Crystal  Case  Method  Remark  Nuclear quadrupole coupling constant C_Q of ⁶⁷Zn [MHz]  EFG asymmetry parameter η
amorphous InGaZnO₄ generated with a cooling rate of 3 K/ps  Zn atom (bonded to 4 O; 3.22 Å from the defect) at an O vacancy (charge 0; the missing O was bonded to 2 In and 1 Ga; nearest metals Ga at 1.5 Å, In at 1.8 Å, In at 2.4 Å, Zn at 3.2 Å and Zn at 3.2 Å)  r2SCAN meta-GGA  such values missed their lab check; a learned potential made the glass  15.3  0.87